KTbS2 (R-3m) / r2SCAN+rVV10 / effective mass of electrons: 0.55 m₀
LaF3 (Pnma) / r2SCAN / splitting of the top two valence bands: 0.00 eV
CuInZrSe3 (Cmcm) / r2SCAN / incompressibility: 38 GPa
SrAg2Al (Pnma) / r2SCAN / ρλ figure of merit along the worst transport axis: 61.7 ×10⁻¹⁶ Ω m²
BaScV2O8 (P-3m1) / r2SCAN / μ0M: 0.059 T / spin polarisation P(EF): -100 %
LaIn3 (P6_3/mmc) / r2SCAN / single-crystal elastic constant C11: 79.9 GPa / single-crystal elastic constant C12: 36.3 GPa / single-crystal elastic constant C13: 43.3 GPa / single-crystal elastic constant C33: 102 GPa / single-crystal elastic constant C44: 41.9 GPa
NiRhPd2 (P4/mmm) / r2SCAN / μ0M: 0.60 T / spin polarisation P(EF): -71 %
Cu4O(PO4)2 (Pnma) / r2SCAN / NV (300 K): 7.1e+20 cm⁻³ / spacing between the uppermost valence band and the next one of like spin: 0.01 eV / E_VBM − E_VBM(opposite spin): 0.01 eV
NaMg2MnBr8 (P2/m) / r2SCAN+U+rVV10 / effective mass of electrons: 22.00 m₀
C5H4O2N2 (P21) / r2SCAN+rVV10 shifted to the HSE06 gap / direct absorption onset at α = 1 μm⁻¹: 4.41 eV / calculated onset energy in excess of the band gap Eg: 0.10 eV / direct absorption onset at α = 10 μm⁻¹: 5.18 eV / 589 nm absorption coefficient due to k-conserving transitions: 0.00 per μm / maximum theoretical PV efficiency for a 0.5-micrometer-thick absorber (direct absorption only): 0.0 %
Cs3AlH6 (Fm-3m) / r2SCAN+SOC / energy separation of the spin-split valence bands: 0.00 meV / k-linear spin-splitting coefficient of the valence band: 0.00 eV Å / spin-splitting energy ΔE (CB): 0.00 meV / CB spin-splitting coefficient α: 0.00 eV Å
BaMgNiH4 (P2_13) / r2SCAN / B/G: 1.67 / longitudinal elastic wave velocity (vl): 4.66 km s⁻¹ / S-wave velocity VS: 2.69 km s⁻¹ / Debye-averaged speed of sound: 2.99 km s⁻¹ / characteristic Debye temperature Θ: 380 K / amorphous limit of the lattice thermal conductivity: 1.0 W/(m K)
RbCdGeAs2 (P-1) / r2SCAN+rVV10 / ΔHf: -0.40 eV atom⁻¹
NaCdPuCl6 (P-31c) / r2SCAN+rVV10 shifted to the HSE06 gap / refractive index n (λ → ∞): 1.70 / electronic dielectric constant: 2.88 / 589 nm refractive index: 1.72 / long-wavelength birefringence: 0.033 / Δn at 589 nm: 0.035 / Vd: 51
Mn2AlO4 (Pnma) / HSE06 / calculated band gap Eg: 1.81 eV
Sr2Rh2Al3 (C2/m) / r2SCAN / ΔHf: -0.67 eV atom⁻¹
C26H46O4 (P-1) / r2SCAN+rVV10 / single-crystal elastic constant C24: -4.4 GPa / single-crystal elastic constant C25: 0.3 GPa / single-crystal elastic constant C26: 4.6 GPa / single-crystal elastic constant C34: 0.4 GPa / single-crystal elastic constant C35: 9.5 GPa / single-crystal elastic constant C36: -2.9 GPa
La3IrNSe (P21/m) / r2SCAN+rVV10 / Vzz(N): -1.01 ×10²¹ V/m² / (Vxx − Vyy)/Vzz at the N site: 0.40 / abs(CQ) for N: 0.502 MHz / highest ν_NQR(N): 0.426 MHz / Vzz(Se): 3.48 ×10²¹ V/m² / (Vxx − Vyy)/Vzz at the Se site: 0.66
Sb2Se (P1) / r2SCAN+rVV10 / hull distance: 98 meV atom⁻¹ / cohesive energy: 2.83 eV atom⁻¹ / ρ: 5.65 g/cc / energy of formation including the spin-orbit interaction: -0.059 eV atom⁻¹
Ba8Sr2Zn (Immm) / r2SCAN / Sr atomic magnetic moment μ(Sr): 0.05 μ_B / Zn atomic magnetic moment μ(Zn): 0.10 μ_B
ScMnSi (P-62m) / r2SCAN / single-crystal elastic constant C11: 179 GPa / single-crystal elastic constant C12: 40.8 GPa / single-crystal elastic constant C13: 65.6 GPa / single-crystal elastic constant C33: 176 GPa / single-crystal elastic constant C44: 96.8 GPa
Y2Ag3 (Fdd2) / r2SCAN / imaginary part of the dielectric constant due to interband transitions at 3 eV: 4.2 / imaginary part of the dielectric constant due to interband transitions at 5 eV: 5.6
SrCeV2O8 (I-4m2) / r2SCAN / Vzz(Sr): 2.98 ×10²¹ V/m² / (Vxx − Vyy)/Vzz at the Sr site: 0.00 / abs(CQ) for Sr: 22.0 MHz / highest ν_NQR(Sr): 3.66 MHz / Vzz(Ce): -3.54 ×10²¹ V/m² / (Vxx − Vyy)/Vzz at the Ce site: 0.00
Mg5Ir3 (Cmmm) / r2SCAN / imaginary part of the dielectric constant due to interband transitions at 3 eV: 7.4 / imaginary part of the dielectric constant due to interband transitions at 5 eV: 4.6